Compound & Space group & Functional & Result \\
\hline
ScBiK$_2$O$_4$ & C2/m, No. 12 & DFT-r2SCAN & net moment 0.00 μB per atom \\
SrAuAl & Pnma & isotropic Eliashberg theory in r²SCAN & superconducting temperature by isotropic Eliashberg theory in r2SCAN 0.0 K \\
Heusler Rh2MnGe & Fm-3m & DFT-PBEsol & phonon-limited resistivity at 300 K along the best direction 23.58 μΩ cm; mean spin polarisation of a current that phonons alone scatter 47 %; size of the mean spin polarisation of a current that phonons alone scatter 47 %; largest spin polarisation along any direction of a current that phonons alone scatter 47 % \\
Pb$_6$PdCs$_2$ & P$\bar{6}$2m, No. 189 & r²SCAN+rVV10 & highest plasma frequency 4.59 eV; ratio of the highest to the middle plasma frequency 4.1 \\
Tl$_4$Sm$_2$Na$_3$ & I4/mmm, No. 139 & DFT-r2SCAN & volume 28.0 Å³ per atom \\
ZnHgCl$_4$ & I$\bar{4}$, No. 82 & r²SCAN+D4 & net moment 0.00 μB per atom \\
Pd$_2$KSe$_3$ & R$\bar{3}$m, No. 166 & r²SCAN+rVV10 & density 5.50 g/cm³; energy above competing phases -6 meV/atom; cohesive energy 3.66 eV/atom \\
Rb2Ga2As2O7 & P-3m1 & DFT-HSE06 & net moment 0.00 μB per atom \\